the learned potential PET-OMat (on structures that it relaxed and DFT didn't) predicts that monoclinic CaMn2F6 (C2/m, No. 12) (ion: F, by: vacancy) has a vacancy-mediated F migration barrier (MLIP) of 0.38 eV.

the learned potential PET-MAD (on structures that it relaxed and DFT didn't) predicts that orthorhombic YF3 (yttrium(III) fluoride) (Cmcm, No. 63) (ion: F, by: vacancy) has a vacancy-mediated F migration barrier (MLIP) of 0.10 eV and a MLIP migration energy for three-dimensional vacancy-mediated F diffusion of 0.37 eV.